Computed values

Calculations on the reaction O-H* + O-Hf(NEtMe)3* → (O)2Hf(NEtMe)2* + HNEtMe (later ligand exchange; following O-H* + Hf(NEtMe)4 → O-Hf(NEtMe)3* + HNEtMe; the grafted Hf is bonded to two O and one OH of the surface) on hydroxylated m-HfO2(001) with 7.6 bridging OH groups per nm² (1.06 nm² cell) with ωB97M-V//r2SCAN+rVV10 (remark: not checked against measurements) yield a reaction energy with products at infinite separation of 0.72 eV, a best-site reaction energy, products separated of 0.61 eV, a reaction energy to the adsorbed products, before desorption of -0.70 eV and a product desorption energy of 1.42 eV.

Calculations on the reaction N-H* + HfCl4 → N-HfCl3* + HCl at a full inhibitor layer of butanoic acid (bound by nPrCOOH + NH2* → C4H7O2* + NH3; 4.3 per nm²), less one molecule per cell, on a-Si3N4 slab terminated by NH2 (4.3 nm⁻²) and NH (4.3 nm⁻²) (1.16 nm² cell) with ωB97M-V//r2SCAN+rVV10 (remark: not checked against measurements; its edge-sharing tetrahedra may be unusually reactive; one patch of a glass that a learned potential made; the slab has a lower form) yield an E_TS − E(separated reactants) of 0.13 eV, a surface reaction barrier starting from the adsorbed state of 1.80 eV, a ΔE‡ shift of the TS level by the inhibitor (inhibited − uninhibited, best site on each) of 1.46 eV, a ΔE, separated reactants → adsorbed products of -0.61 eV and a reaction energy from the separated reactants to the separated products of -0.45 eV.

Calculations on randomly located scandium vacancy defects (V_Sc) in cubic ScAl in Pm-3m (6.1 per 100 lattice sites, or 12% of the Sc sites) with DFT (PBEsol) yield an electronic density of states at the Fermi energy, N(E_F) of 0.54 states/(eV atom).

With DFT (r2SCAN), we obtain for an O atom (bonded to 1 In, 1 Ga and 2 Zn; 3.59 Å from the defect) at interstitial H (charge +1; as a hydroxyl; nearest metals Ga at 2.4 Å, Zn at 2.7 Å, Zn at 2.9 Å, Zn at 2.9 Å and Ga at 3.1 Å) in low-density a-InGaZnO4 model with ρ = 5.24 g·cm⁻³ (remark: such values missed their lab check; a learned potential made the glass; the sign means little, as η is near 1) a ¹⁷O QCC (C_Q) of 3.58 MHz and an asymmetry parameter of the nuclear quadrupole interaction of 0.90.

With DFT (r2SCAN), we obtain for an isolated 1.7 nm thick (001) slab of orthorhombic titanium disilicide in Fddd (with a the shortest axis and c the longest, 8 atomic layers) (remark: not checked against measurements) an energy ΔE above the bulk crystalline phase (T = 0 K) of 0.205 eV/atom and an excess energy per unit nominal surface area at 0 K of 2.01 J/m^2.

Calculations on O-deficient site (V_O) with added H close to the a-Al2O3/a-InGaZn4O7 interface (6.4 Å into the amorphous InGaZn4O7 from interface 1) with hybrid DFT (HSE06) (remark: one site in one model; the passivant doesn't stay bonded at the defect; includes a wider rearrangement of the stack; not checked against measurements) yield a binding energy of H relative to a free H atom (positive if bound), charge state +1 before and after binding of 3.75 eV and a detachment energy of hydrogen as a free atom when the Fermi level lies at the conduction band edge of amorphous InGaZn4O7 of 3.07 eV.

With ωB97M-V without VV10//ωB97X-D3(BJ), we obtain for gaseous BH2(tBu) (name: (tert-butyl)borane) (remark: not checked against measurements) a static electronic polarizability (α_xx + α_yy + α_zz)/3 of 9.92 Å^3.

With rev-vdW-DF2, we obtain for solid Ti(C7H10FSi)Cl3 (C7H10FSi has SMILES C[Si](C)(F)[c-]1cccc1) (molecular crystal, space group P-1, 4 formula units per primitive cell) (remark: this method missed its lab check on differences between like compounds; this functional's sublimation energies depend on the pseudopotentials) an electronic energy change on sublimation (no vibrational terms) of 108.0 kJ mol⁻¹, an enthalpy of sublimation at 298 K, estimated as the static sublimation energy minus 2RT of 103.0 kJ mol⁻¹, a rigid-molecule static sublimation energy (in-crystal molecular geometry) of 118.6 kJ mol⁻¹ and a molecular relaxation energy (gas-phase minimum minus isolated molecule at its crystal geometry) of -10.6 kJ mol⁻¹.